## ion-pair production in the gas phase (e + GeCl3I → GeCl3⁺ + I⁻ + e)
r²SCAN-D4//ωB97X-D3(BJ) results
remark: not checked against measurements
thermodynamic threshold energy at 0 K: 8.02 eV

## the gas-phase ion-pair formation e⁻ + ClO2F → ClOF⁺ + O⁻ + e⁻
B2GP-PLYP-D3(BJ)//ωB97X-D3(BJ) results
remark: not checked against measurements
thermodynamic threshold energy at 0 K: 12.38 eV

## gas-phase ion-pair formation e⁻ + GeMeBr2 → GeBr2⁻ + CH3⁺ + e⁻
r²SCAN-D4//ωB97X-D3(BJ) results
remark: not checked against measurements
thermodynamic threshold energy at 0 K: 9.74 eV

## the gas-phase dissociative electron attachment e⁻ + TaOCl2 → TaCl2 + O⁻
ωB97M-V//ωB97X-D3(BJ) results
remark: not checked against measurements; a ground state's spin is unsure
thermodynamic threshold energy at 0 K: 6.57 eV

## gas-phase EI fragmentation pathway B(CF3)2 + e⁻ → [B(CF3)]⁺ + CF3 + 2e⁻
B2GP-PLYP-D3(BJ)//ωB97X-D3(BJ) results
remark: not checked against measurements
thermodynamic threshold energy at 0 K: 13.37 eV

## electron-attachment-induced SiH3O loss from gas-phase TiCl3(OSiH3) giving TiCl3⁻
CCSD(T)//ωB97X-D3(BJ) results
remark: not checked against measurements; a large triples correction
thermodynamic threshold energy at 0 K: 3.02 eV

## the gas-phase dissociative electron attachment e⁻ + MoOI2 → MoOI + I⁻
PBE0-D3(BJ)//ωB97X-D3(BJ) results
remark: not checked against measurements
thermodynamic threshold energy at 0 K: 0.18 eV

## the gas-phase dissociative electron attachment e⁻ + GeHMe3 → GeHMe2⁻ + CH3
CCSD(T)//ωB97X-D3(BJ) results
remark: not checked against measurements
thermodynamic threshold energy at 0 K: 2.15 eV

## dissociative (e,2e) ionization of gas-phase Al(PH3) to Al⁺ and neutral PH3
CCSD(T)//ωB97X-D3(BJ) results
remark: not checked against measurements
thermodynamic threshold energy at 0 K: 6.23 eV

## gas-phase dissociative ionization e⁻ + MoO2Cl2(NHMe2) → MoOCl2(NHMe2)⁺ + O + 2 e⁻
B2GP-PLYP-D3(BJ)//ωB97X-D3(BJ) results
remark: not checked against measurements
thermodynamic threshold energy at 0 K: 13.01 eV

## the gas-phase dissociative ionization e⁻ + ReO3F → ReO2F + O⁺ + 2 e⁻
CCSD(T)//ωB97X-D3(BJ) results
remark: not checked against measurements; some of this molecule's thresholds have a large triples correction
thermodynamic threshold energy at 0 K: 19.36 eV

## gas-phase dissociative ionization e⁻ + MoCl5(SMe) → MoCl5 + SMe⁺ + 2 e⁻
B2GP-PLYP-D3(BJ)//ωB97X-D3(BJ) results
remark: not checked against measurements
thermodynamic threshold energy at 0 K: 9.97 eV

## electron-attachment-induced N2 loss from gas-phase Ru(CO)3(N2) giving Ru(CO)3⁻
PBE0-D3(BJ)//ωB97X-D3(BJ) results
remark: not checked against measurements
thermodynamic threshold energy at 0 K: -0.88 eV

## the gas-phase dissociative ionization e⁻ + In(MeCp)Me → InMe + MeCp⁺ + 2 e⁻
B2GP-PLYP-D3(BJ)//ωB97X-D3(BJ) results
remark: not checked against measurements; a ground state's spin is unsure
thermodynamic threshold energy at 0 K: 9.07 eV

## gas-phase dissociative ionization e⁻ + TaMe3 → TaMe2⁺ + CH3 + 2 e⁻
B2GP-PLYP-D3(BJ)//ωB97X-D3(BJ) results
remark: not checked against measurements; a ground state's spin is unsure
thermodynamic threshold energy at 0 K: 9.64 eV

## dissociative attachment process e + InFBr → Br + InF⁻ in the gas phase
PBE0-D3(BJ)//ωB97X-D3(BJ) results
remark: not checked against measurements
thermodynamic threshold energy at 0 K: 1.08 eV